DFT results

r²SCAN+rVV10 predicts that Ge(100)-(2×1) with one H on each dimer atom and adsorbed Cl2 (undissociated, 0.78 molecules/nm²) (remark: at best metastable, as a reacted form is lower in r2SCAN+rVV10) has a surface deformation energy of 0.03 eV, an E(adsorbate in adsorbed geometry) − E(relaxed free adsorbate) of 0.07 eV, an adsorbate-surface interaction energy relative to the deformed fragments of -0.41 eV, an adsorption energy contribution from nonlocal vdW correlation of -0.16 eV, a ΔZPVE upon adsorption of 0.01 eV and a highest adsorbate harmonic frequency of 372 cm^-1.
r²SCAN+rVV10 predicts that the reaction [C11H19O2]* + RuO4 → [C11H19O2]O2RuO2* at a full inhibitor layer of 2,2,6,6-tetramethyl-3,5-heptanedione (enol) (bound by Hthd + NH2* → C11H19O2* + NH3; 1.7 per nm²) on a-Si3N4 surface bearing 4.3 NH2 groups and 4.3 NH groups per nm² (lateral cell area: 1.16 nm²) (remark: one patch of a glass that a learned potential made; the slab has a lower form) has a shorter of the two C-O distances involved in the reaction at the transition state of 2.00 Å and a longer of the two C-O distances involved in the reaction at the transition state of 2.10 Å.
r²SCAN+rVV10 predicts that a free-standing β-Ga2O3 (-201) slab (C2/m phase) with 6 cation layers (orientation referred to a 12.2 Å × 3.0 Å × 5.8 Å cell, in-plane strain εxx = εyy = +2%, uncovered faces) (remark: not checked against measurements) has a mean cation q_Bader (cation layer 1 from the surface, two-face average) of 1.93 e, a mean cation q_Bader (cation layer 2 from the surface, two-face average) of 1.93 e and a mean cation q_Bader (cation layer 3 from the surface, two-face average) of 1.94 e.
RPBE//r²SCAN+rVV10 predicts that the reaction I(g) → I(surface) on clean NiAl(110) surface after uptake of 13.0 I atoms/nm² (lateral cell area of 0.92 nm²) (remark: r2SCAN+rVV10 missed its lab check; a rebuilt layer, which a real surface needn't reach) has an average reaction energy from zero to this coverage of -1.32 eV.
vdW-DF2 gives HCl adsorbate on the clean (0001) surface of ruthenium (coverage 0.99 per nm², reacted: split into Cl (on Ru) and H (on Ru), 1 Cl-H bond opened) (remark: the same calculation in r2SCAN+rVV10 missed its lab check; other products may be lower) a reactive adsorption energy relative to the gas-phase molecule (negative = exothermic) of -1.78 eV.
r²SCAN on HSE06 geometries gives the Au–H complex (Au_Si–H_i) in diamond cubic Si (space group Fd-3m, cubic) (charge 0, spin 1, about Cs symmetry, nucleus: H with 1 Si at 1.69 Å and 1 Au at 1.71 Å, part of the defect, 1.71 Å from the atom with the most spin) (remark: the ground state is unsure) an isotropic ¹H HFCC a_iso of -13.2 MHz, a ¹H dipolar hyperfine coupling T (A∥ = a_iso + 2T) of 1.28 MHz and a spin-up minus spin-down electron count in the atom's Voronoi cell of 0.046 electrons.
ωB97M-V//r²SCAN+rVV10 predicts that the etch reaction SnF4(s) + 3 Hacac(g) → SnF(acac)3(g) + 3 HF(g) of bulk SnF4 (space group I4/mmm) (remark: only r2SCAN+rVV10 has a lab check's verdict) has an overall energy of reaction per atom etched of 1.51 eV.
transition-state theory on ωB97M-V//r²SCAN+rVV10 predicts that the reaction O-H* + Hf(OtBu)4 → O-Hf(OtBu)3* + tBuOH (first ligand exchange) on hydroxylated monoclinic-phase HfO2 (-111), OH site density 2.3 per nm² terminal plus 2.3 per nm² bridging (1.31 nm² slab cell) (remark: r2SCAN+rVV10 missed its lab check on barriers; a higher saddle may lie on the way; crowded by its periodic images; the products lie above the transition state) has a log10[k(100 °C)/s⁻¹], starting from the adsorbed state of -3.2, a log10[k(200 °C)/s⁻¹], starting from the adsorbed state of 0.2, a log10[k(300 °C)/s⁻¹], starting from the adsorbed state of 2.4 and a log10[k(400 °C)/s⁻¹], starting from the adsorbed state of 4.0.